Simulation summary

Compound	Space group	System	Method	ΔH_f [eV atom⁻¹]	measured
trigonal Ba2La3As4	P-3m1	-	r2SCAN	-1.6	-
cubic LaRh4P12	Im-3	-	PBE	-0.7	-
orthorhombic Ag2SeO4	Fddd	-	r2SCAN	-0.5	formation enthalpy = -396 kJ/mol (298.15 K)
hexagonal Cs2AgFe2O3	P63/m	-	r2SCAN	-1.1	-
monoclinic RbLu2ScO5	C2/m	-	r²SCAN+rVV10	-3.5	-
rhombohedral GaAsO3	R-3	-	r²SCAN+rVV10	-1.7	-
orthorhombic LuFeGa	Ama2	-	r2SCAN	-0.4	-
hexagonal GdCrC2	P63/mmc	-	r2SCAN	-0.2	-
monoclinic Nb7O14I8	C2/m	spin polarization neglected	r²SCAN+rVV10	-2.1	-
tetragonal Na2BaSbH	P4/mbm	-	HSEsol	-0.7	-
Y5ScO9	Cm	-	r2SCAN	-3.8	-
tetragonal ScMn4Al8	I4/mmm	-	r2SCAN	-0.3	-
monoclinic Sc2RuSi2	C2/m	-	PBE	-0.9	-
orthorhombic K3Au2O4	Cmcm	-	r2SCAN	-1.0	-
monoclinic Ca2C3	C2/m	-	r²SCAN+rVV10	-0.3	-
tetragonal Nb3B2	P4/mbm	-	r2SCAN	-0.7	-